First-principles data

formula; symmetry; system; functional; 50% thermal conductivity accumulation frequency [cm⁻¹]; 90% thermal conductivity accumulation frequency [cm⁻¹]
BiGaPd2Ti2; I-42d, tetragonal; for T = 300 K; r2SCAN; 40; 75
MoRb2S4; Pnma, orthorhombic; for T = 300 K; r2SCAN+rVV10; 28; 62
BaLi2S4Si; I-42m, tetragonal; for T = 300 K; r2SCAN; 48; 137
CoF6MgSr; P-31c, trigonal; for T = 300 K; r2SCAN+U; 56; 139
NiO5Ti2; C2/c, monoclinic; for T = 600 K; r2SCAN+U; 84; 261
DyCrO3; Pnma; at 300 K; r2SCAN+U; 65; 238
HfO5Te; C2/c, monoclinic; for T = 600 K; r2SCAN; 85; 230
Ba3(PO4)2; R-3m; at 300 K; r2SCAN; 47; 165
SrAg2P4O12; P4/nbm; at 300 K; r2SCAN; 70; 489
Al5N3O3; Pmm2, orthorhombic; for T = 300 K; r2SCAN; 146; 333
BiInS3; Pnma, orthorhombic; for T = 300 K; r2SCAN+rVV10; 30; 102
CoMgO4Pd; Imma, orthorhombic; for T = 300 K; r2SCAN+U; 69; 160
PbVO3; P4mm; at 300 K; r2SCAN+U; 49; 228
NiO8P2SrZn; P-1, triclinic; for T = 600 K; r2SCAN+U; 52; 160
BiO8P2Y; I-4m2, tetragonal; for T = 600 K; r2SCAN; 63; 298
As7BiGa8; F-43m, cubic; for T = 600 K; r2SCAN; 48; 115